Compound, Symmetry, Method, Remark, Result
As1 Bi2 Ga1 In2, Imm2, DFT (r2SCAN), "metallic, and in good metals electrons carry most of the heat; the lattice part leaves out scattering by electrons, so may be too high", lowest optical phonon frequency at Γ (imaginary shown as negative) 26.70 1/cm; mean κ_lat (T = 300 K) 4.461 W/mK; Tr(κL)/3 at 300 K with zero isotopic mass variance 4.466 W/mK
Al1 Ni1 Ti1, P6₃/mmc, MACE-MPA-0 (machine-learned potential), -, lowest optical phonon frequency at Γ (imaginary shown as negative) 95.25 1/cm